Computed values

crystal	case	theory	eQV_zz/h at the ⁷⁵As nucleus [MHz]	net unpaired spin inside the atomic Voronoi polyhedron [electrons]
zinc-blende gallium arsenide	iridium interstitial defect (Ir_{i}), charge +2, spin 1/2, about Cs symmetry, nucleus: As with 1 Ir at 2.44 Å and 3 Ga at 2.48 Å, 2.44 Å from the atom with the most spin	PBEsol on HSE06 geometries	18.5	0.118